| compound | case | theory | remark | result |
|---|---|---|---|---|
| Si(111) surface with each outermost Si atom capped by one F atom | surface F atom (bonded to Al of the adsorbate; level with the adsorbate-free surface's top heavy atom) beside reacted AlMe2Cl (turned into C2H6AlClF (with F from the slab, on Si)), coverage 0.87 per nm² | r2SCAN on r2SCAN+rVV10 geometries | an idealized termination; other products may be lower | ground-state q_Bader(F) -0.88 e; F Bader charge (core-hole state, incl. hole charge) -0.07 e |
| added fluorine atom in amorphous Cu50Ta50 | in one cell, at the most stable site, with nearby atoms Ta 2.14, Ta 2.15, Ta 2.23, Ta 2.26 Å away | r²SCAN | a learned potential made the glass | AIM charge of F -0.83 e; rough estimate of the partial volume of fluorine 8.9 Å^3; maximum host-atom displacement d_max (found for tantalum) 0.47 Å |
| adsorbate-free cubic-phase TaN(100) with structural distortion | F atom (bonded to Ta of the surface; one of 2 alike) of reacted CF2 (split into C (on N and Ta) and 2 × F (on Ta)), coverage 0.65 per nm² | r2SCAN on r2SCAN+rVV10 geometries | the thin slab distorts; the surface is metastable, as it has a lower form; other products may be lower | ground-state q_Bader(F) -0.69 e; F Bader charge (core-hole state, incl. hole charge) 0.00 e; Bader electrons gained by the adsorbate upon core-hole creation (overestimates the charge transfer) 0.32 |
| 4H-SiC(0001):H (one H on every first-layer Si) | F atom (bonded to Si of the surface; one of 2 alike) of reacted ClF3 (split into ClF (with no bond to the surface) and 2 × F (on Si)), coverage 1.02 per nm² | r2SCAN on r2SCAN+rVV10 geometries | other products may be lower | ground-state q_Bader(F) -0.85 e; F Bader charge (core-hole state, incl. hole charge) -0.04 e; Bader electrons gained by the adsorbate upon core-hole creation (overestimates the charge transfer) 0.12 |